Simulation summary

* cubic boron arsenide [F4̄3m], substitutional N impurity at the As site: DD-RSH-CAM minimum N–B interatomic distance in charge state -1 1.54 angstrom, N off-site displacement, q = -1 0.50 angstrom
* boron carbide [Cm], N interstitial: DD-RSH-CAM minimum N–B interatomic distance in charge state 0 1.39 angstrom, minimum N–B interatomic distance in charge state -1 1.37 angstrom